First-principles data

Q: What does RPBE//rev-vdW-DF2 give for the surface reaction SiCl₂F₂* → SiCl₂F* + F* on the Si-terminated IrSi(011) surface (axes b < a < c) (remark: further bonds break past the saddle)?
A: The energy of the activated complex relative to the reactant in the gas phase is 1.29 eV.

Task: estimate the optB88-vdW//rev-vdW-DF2 result for Al(CH₃)₂Cl(ads) → Al(CH₃)Cl(ads) + CH₃(ads) on θ-CuAl₂(001) (Al-terminated, Cu precoverage 21.9 nm⁻²) (surface cell area 1.46 nm²) (remark: the same calculation in rev-vdW-DF2 missed its lab check on clean surfaces' barriers; the layer has a lower arrangement that the search missed; the barrier may be too high, as the path starts above the reactants' lowest state; the surface itself rearranges; counts from the reactant's rearranged layer; the top may be too high, as its layer is in a higher form than the reactant's; the layer is metastable).
Answer: energy of the activated complex relative to the reactant in the gas phase -0.79 eV and transition-state energy relative to that on the clean surface, both referenced to the gas phase 0.20 eV

Q: What does optB88-vdW//rev-vdW-DF2 give for the reaction AlH3(N(CH3)3)* → AlH3* + N(CH3)3* on Ir(111) precovered with 11.6 F per nm² (surface cell area 1.03 nm²) (remark: the same calculation in rev-vdW-DF2 missed its lab check on clean surfaces' barriers; only an estimate, as no saddle converged)?
A: The energy of the activated complex relative to the reactant in the gas phase is -3.66 eV.

Q: What does RPBE//rev-vdW-DF2 give for MoCl₅* → MoCl₄* + Cl* on Mo(110) already carrying 10.7 × 10¹⁴ NH/cm² (surface cell area 1.12 nm²) (remark: the barrier may be too high, as the path starts above the reactants' lowest state; the layer rearranges into a higher form than its reference, and a lower one may exist)?
A: The energy of the activated complex relative to the reactant in the gas phase is 1.12 eV.

Q: What does rev-vdW-DF2 give for the reaction SiCl4* → SiCl3* + Cl* on Si-terminated tetragonal MoSi2(112) precovered with 12.1 O per nm² (1.24 nm² cell) (remark: this method missed its lab check on clean surfaces' barriers; the layer has a lower arrangement that the search missed; the surface itself rearranges; may include a further rebuilding of the surface)?
A: The energy of the activated complex relative to the reactant in the gas phase is 0.85 eV and the transition-state energy relative to that on the clean surface, both referenced to the gas phase is 0.44 eV.

Task: estimate the r²SCAN+rVV10//rev-vdW-DF2 result for the reaction N2H4* → NH2NH* + H* on Ru(0001) precovered with 5.9 NH per nm² (1.02 nm² cell) (remark: the same calculation in rev-vdW-DF2 missed its lab check on clean surfaces' barriers; any barrier to entering the layer is left out).
Answer: energy of the activated complex relative to the reactant in the gas phase -0.64 eV

Q: What does optB88-vdW//rev-vdW-DF2 give for the elementary step SiCl₂I₂* → SiCl₂I* + I* on the Si-terminated (210) surface of TiSi (cell with b < c < a) (remark: the same calculation in rev-vdW-DF2 missed its lab check; the barrier may be too low, as DFT didn't follow the whole path; it probably has a faster way to split)?
A: The energy of the activated complex relative to the reactant in the gas phase is -2.12 eV.

Q: What does RPBE//rev-vdW-DF2 give for the reaction RhCl(PF3)2* → RhCl(PF3)* + PF3* on Rh(111) precovered with 3.8 NH per nm² (1.57 nm² cell)?
A: The energy of the activated complex relative to the reactant in the gas phase is -1.17 eV and the transition-state energy relative to that on the clean surface, both referenced to the gas phase is 0.23 eV.

Task: estimate the optB88-vdW//rev-vdW-DF2 result for the reaction HCl* → Cl* + H* on Si-terminated CoSi2(111) precovered with 8.1 Cl per nm² (surface cell area 1.12 nm²) (remark: the same calculation in rev-vdW-DF2 missed its lab check on clean surfaces' barriers; the barrier may be too high, as the path starts above the reactants' lowest state; the surface itself rearranges).
Answer: energy of the activated complex relative to the reactant in the gas phase 1.70 eV and transition-state energy relative to that on the clean surface, both referenced to the gas phase 1.69 eV

Task: estimate the rev-vdW-DF2 result for the cleavage of one H atom from adsorbed CH₃NH₂ to form CH₃NH* and H* on the Sc/Si termination of ScSi(010) (axes chosen so that c < a < b) (remark: this method missed its lab check).
Answer: energy of the activated complex relative to the reactant in the gas phase -0.18 eV

Task: estimate the RPBE//rev-vdW-DF2 result for the reaction AlH2(Cp)* → AlH2* + (Cp)* on Al-terminated γ-TiAl(110).
Answer: energy of the activated complex relative to the reactant in the gas phase -0.63 eV

Q: What does RPBE//rev-vdW-DF2 give for the reaction AlH3(N(CH3)3)* → AlH2(N(CH3)3)* + H* on Al/Sc-terminated Al3Sc(111) precovered with 16.4 Al per nm² (surface cell area 1.16 nm²) (remark: the barrier may be too high, as the path starts above the reactants' lowest state; the surface itself rearranges)?
A: The energy of the activated complex relative to the reactant in the gas phase is 0.08 eV.

Task: estimate the RPBE//rev-vdW-DF2 result for the surface reaction SiCl₃I* → SiCl₂I* + Cl* on the Si-terminated PtSi(011) surface (axes b < a < c) (remark: further bonds break past the saddle).
Answer: energy of the activated complex relative to the reactant in the gas phase 0.89 eV

Task: estimate the RPBE//rev-vdW-DF2 result for the reaction Hacac* → acac* + H* on Al/Ir-terminated IrAl(110) (Hacac: acetylacetone (enol), acac: acetylacetonate).
Answer: energy of the activated complex relative to the reactant in the gas phase 0.57 eV